DFT results

When an O atom (bonded to 1 In and 2 Ga; 3.79 Å from the defect) at an O vacancy holding one H (charge +1; as H on metal; the missing O was bonded to 2 In, 1 Ga and 1 Zn; nearest metals Ga at 1.7 Å, Zn at 2.0 Å, In at 2.6 Å, In at 2.9 Å and Ga at 3.2 Å) in low-density non-crystalline InGaZnO4 (mass density 5.53 g/cm³) is calculated with r2SCAN (remark: not checked against measurements; a learned potential made the glass; without the cell's charged background, about 0.2 eV higher per unit of positive charge; with the core hole its sign may differ), the O 1s XPS binding energy shift (initial-state approximation) referenced to the mean of all O sites in the defect-free film is -0.22 eV and the initial-state O 1s core-level binding energy shift relative to the same atom in the defect-free structure is -0.12 eV. When the reaction Mo(NMe2)4 → C8H23MoN4* + H* (by C-H scission; Mo(NMe2)4 = tetrakis(dimethylamido)molybdenum) at a full inhibitor layer of bis(dimethylamino)dimethylsilane (bound by SiMe2(NMe2)2 → SiC6H17N2* + ½ H2; 2.0 per nm²) on clean Mo(110) surface (10 Pa gas pressure, 1.54 nm² cell) is calculated with transition-state theory on r2SCAN+rVV10 (remark: not checked against measurements; a product has no bond to the surface, and might desorb; assumes that the H is carried off; the inhibitors move aside, over an unknown barrier; with estimated vibrations), the log10(net TOF / s⁻¹) at 150 °C, without competing reactions is -17.5, the log10(net TOF / s⁻¹) at 250 °C, without competing reactions is -15.2 and the log10(net TOF / s⁻¹) at 350 °C, without competing reactions is -13.6. When a surface Ti atom (bonded to 8 Si, and to Cl and Ta of the adsorbate; level with the adsorbate-free surface's top heavy atom; one of 2 alike) beside intact adsorbed TaCl5 on bare C54-TiSi2(001) (coverage 0.64 per nm²) is calculated with r2SCAN on r2SCAN+rVV10 geometries (remark: the thin slab distorts; the surface is metastable, as it has a lower form; at best metastable, as a reacted form is lower), the atoms-in-molecules (AIM) charge on Ti in the ground state is 1.34 e and the Bader atomic charge q(Ti) in the core-hole final state, hole charge counted is 0.93 e. When the gas-phase reaction BBr2 → BBr + Br is calculated with ωB97M-V//PBE0-D3(BJ) (remark: not checked against measurements), the BDE at 298 K is 254.4 kJ mol⁻¹, the Gibbs free energy change of the reaction at 298 K and 1 bar is 223 kJ mol⁻¹, the Gibbs free energy change of the reaction at 500 K and 1 bar is 201 kJ mol⁻¹ and the Gibbs free energy change of the reaction at 700 K and 1 bar is 179 kJ mol⁻¹. When the reaction NH3(g) + CH3* → NH2* + CH4(g) (exchange with a surface group; the molecule's H atom bonds to the surface group's C atom, and the rest of the molecule stays on the surface) at a surface Al atom next to N on otherwise adsorbate-free GaN(10-10) surface (H adsorbed on a neighbouring N atom, 1.32 nm² slab cell) is calculated with transition-state theory on r2SCAN+rVV10 (remark: not checked against measurements), the base-10 logarithm of the per-site rate (s⁻¹, per free site) of barrier crossing from the gas at 1 Torr and 700 °C is 3.7, the base-10 logarithm of the per-site rate (s⁻¹, per free site) of barrier crossing from the gas at 1 Torr and 900 °C is 3.4, the base-10 logarithm of the per-site rate (s⁻¹, per free site) of barrier crossing from the gas at 1 Torr and 1100 °C is 3.2, the base-10 logarithm of the rate constant (s⁻¹) at 700 °C, with the adsorbed state as the initial state is 6.8, the base-10 logarithm of the rate constant (s⁻¹) at 900 °C, with the adsorbed state as the initial state is 7.8 and the base-10 logarithm of the rate constant (s⁻¹) at 1100 °C, with the adsorbed state as the initial state is 8.6. We ran PBEsol ΔSCF on r2SCAN+rVV10 geometries on a surface N atom (bonded to 2 H and Al, and to Mo of the adsorbate; 0.1 Å above the adsorbate-free surface's top heavy atom) beside the adsorbed product of the step N-H* + MoO2Cl2 → N-MoO2Cl* + HCl on NH2/H-terminated AlN(10-10) (one NH2 on each top-layer Al, one H on each top-layer N) (surface coverage 1.08 nm⁻²) (remark: its lab check passed, but had no case like this; the product may have lower forms) and found that its E_B(N 1s) (adsorbate-free surface E_vac = 0, calibrated to one experimental line) is 402.71 eV and its N 1s relative binding energy (substrate line set to zero) is 1.76 eV. We ran LDA on rock salt ZnO (at the equilibrium lattice parameters) and found that its a-axis lattice parameter is 4.212 angstrom. We ran r2SCAN on r2SCAN+rVV10 geometries on a surface Ru atom (bonded to 9 Ru, and to W of the adsorbate; 0.1 Å below the adsorbate-free surface's top heavy atom) beside intact adsorbed WF6 on bare Ru(0001) (coverage 0.99 per nm²) and found that its atoms-in-molecules (AIM) charge on Ru in the ground state is -0.22 e and its Bader atomic charge q(Ru) in the core-hole final state, hole charge counted is -0.50 e. When SO2 adsorbed on bare Si(100), with buckled dimers (p(2×2)) (coverage 0.85 per nm², intact) is calculated with r2SCAN+rVV10, the d_min(O_ads-Si_surf) is 1.71 angstrom and the largest Δr(S–O) upon adsorption is 0.225 angstrom. We ran CCSD(T)//ωB97X-D3(BJ) on the gas-phase dissociative electron attachment e⁻ + Sn(OH) → Sn⁻ + OH (remark: not checked against measurements) and found that its E_th (thermochemical, 0 K) is 2.48 eV. We ran rev-vdW-DF2 on r2SCAN+rVV10 geometries on the reaction Si-O + HCl → Si-Cl + H-O of one molecule with one Si-O bond in fluorosilicate glass (SiOF) with 7% F (modelled as Si36F8O68) (mean over 3 typical bonds) (remark: the same calculation in r2SCAN+rVV10 missed its lab check on reaction energies; the glass is a bond-switching model; at some sites the attacked bond doesn't fully break) and found that its product-state energy with the free molecule plus empty glass as the zero of energy (negative = more stable) is 0.87 eV. We ran transition-state theory on ωB97M-V//r2SCAN+rVV10 on the reaction OH* + BuSH → SBu* + H2O (BuSH = butanethiol) on amorphous Si2N2O substrate exposing 1.7 NH2, 3.4 OH and 3.4 NH sites per square nanometer (10 Pa gas pressure, 1.18 nm² cell) (remark: r2SCAN+rVV10 missed its lab check on sticking probabilities; its edge-sharing tetrahedra may be unusually reactive; one patch of a glass that a learned potential made; the slab has a lower form; with estimated vibrations) and found that its log10(net TOF / s⁻¹) at 150 °C, without competing reactions is -13.5, its log10(net TOF / s⁻¹) at 250 °C, without competing reactions is -11.2, its log10(net TOF / s⁻¹) at 350 °C, without competing reactions is -9.6 and its log10(net TOF / s⁻¹) at 450 °C, without competing reactions is -8.5.